First-principles data

formula, space group, case, functional, remark, result
pristine α-Al2O3(0001), -, "Al atom (bonded to O and 2 C, and to 3 O of the surface) of intact adsorbed AlMe2(OiPr), adsorbate coverage of 0.73 per nm²", r2SCAN+rVV10, "at best metastable, as a reacted form is lower", d(Al–O) 1.91 Å; shortest Al–C bond 2.22 Å; largest bond length d(Al–C) 2.24 Å; minimum adsorbate–substrate bond length d(Al–O) 1.90 Å; maximum Al–O bond distance to the substrate 1.93 Å; height relative to the topmost heavy atom of the surface before adsorption 1.1 Å
Si2N2O, Cmc21, "Al on Si's site next to Al on Si's site, charge -1, C1 symmetry", HSE06 at r2SCAN's lattice, -, bond length r(Al–O) in the defect centre 1.697 Å
am-SiO2 with a surface OH concentration of 4.1 per nm², -, "Al atom (in C4H10AlO; bonded to O and C, and to O of the surface) of reacted AlMe2(OiPr) (split into C4H10AlO (on O) and CH3 (on Si)), adsorbate coverage of 0.69 per nm²", r2SCAN+rVV10, "one small patch, and a learned potential made the glass; the surface is metastable, as it has a lower form; other products may be lower", d(Al–O) 1.71 Å; d(Al–C) 1.93 Å; distance from adsorbate Al to the bonded surface O atom 1.70 Å; height relative to the topmost heavy atom of the surface before adsorption 0.5 Å
bare Mo(110) surface, -, "Al atom (bonded to O and 2 C, and to 2 Mo of the surface) of intact adsorbed AlMe2(OiPr), adsorbate coverage of 0.89 per nm²", r2SCAN+rVV10, "at best metastable, as a reacted form is lower", d(Al–O) 1.89 Å; shortest Al–C bond 1.97 Å; largest bond length d(Al–C) 2.08 Å; minimum adsorbate–substrate bond length d(Al–Mo) 2.66 Å; maximum Al–Mo bond distance to the substrate 2.84 Å; height relative to the topmost heavy atom of the surface before adsorption 2.3 Å